Simulation summary

| Compound | Symmetry | Functional | Result |
|---|---|---|---|
| TiCoSi | P-62m | DFT (r2SCAN) | Curie Weiss temperature -61 K |
| Ba2ZnSc(BO3)3 | P-1 | DFT (r2SCAN) | mean Bader charge (Ba) 1.65 e; mean Bader charge (Zn) 1.33 e; mean Bader charge (Sc) 2.15 e; mean Bader charge (B) 2.40 e; mean Bader charge (O) -1.55 e |
| CuGaCOCl4 | P-1 | r2SCAN+rVV10 | electrons per atom (filled shells, C 2p) 2.1; band centre from the valence band top (filled shells, C 2p) -5.88 eV; electrons per atom (filled shells, O 2p) 4.3; band centre from the valence band top (filled shells, O 2p) -6.29 eV; electrons per atom (filled shells, Cl 3p) 5.4; band centre from the valence band top (filled shells, Cl 3p) -2.78 eV |
| RuIrSb6 | C2/m | r2SCAN+rVV10 | nearest neighbours (Ru–Sb) 2.61 Å; nearest neighbours (Ir–Sb) 2.63 Å |
| CaYCuS3 | Pnma | DFT (r2SCAN) | r2SCAN gap without the coupling 1.45 eV |
| YIrCu | Imma | DFT (r2SCAN) | volume 17.0 Å³/atom |
| BaSb2B2O7 | R32 | DFT (r2SCAN) | calculated least direct gap with spin-orbit coupling 3.35 eV |
| Ca2TiWO6 | P-1 | r2SCAN+U | log moment slope with log volume 0.40; hydrostatic bulk modulus 181 GPa |